When an In atom (bonded to 4 O; to 5 O without the defect; 3.31 Å from the defect) at an O vacancy holding one H (charge -1; as H on metal; the missing O was bonded to 2 In and 1 Zn; nearest metals Zn at 1.7 Å, In at 1.7 Å, In at 2.3 Å, Zn at 3.2 Å and In at 3.3 Å) in low-density amorphous structure of InGaZnO₄ at 5.53 grams per cubic centimetre is calculated with HSE06 on r²SCAN geometries (remark: such values missed their lab check, which had only other elements; a learned potential made the glass; metals trap two of the electrons, and in HSE06 such forms are almost never as stable as charge +1; the sign means little, as η is near 1), the ¹¹⁵In quadrupole coupling C_Q (eQV_zz/h) is -249 MHz.